crystal	space group	theory	remark	mean atomic volume [Å3/atom]
Ta2Au2In	I4/mmm	PET-OMAD-S (machine-learned potential)	-	18.2
L12 Mn3Ge	Pm-3m	HSE12s	doubtful	18.0